First-principles data

ordered Mg0.5Zn2.5As2 (space group Fddd, #70), no spin / r²SCAN+rVV10 / enthalpy of formation: -0.3 eV/atom
CuBe2AlS4 (space group I-4, #82), temperature: 300, grain: 20 / DFT-r2SCAN / r2SCAN BTE lattice thermal conductivity along c at 300 K: 15.63 W/(m K)
W8CuAl5 (space group P4/mmm, #123) / DFT-r2SCAN / density: 12.97 g/cm3 / formation energy ΔE_cp relative to the most competing phases: 108 meV per atom / cohesive energy of the solid: 6.13 eV/atom / total density of states (TDOS) at E_F: 0.65 per eV per atom
Sn(NH3)ICl (space group P1, #1), start: r²SCAN / G0W0 from r²SCAN / smallest vertical quasi-particle gap at the G₀W₀ level with an r²SCAN reference: 4.44 eV / minimum direct gap minus fundamental gap from G0W0 on top of r2SCAN: 0.00 eV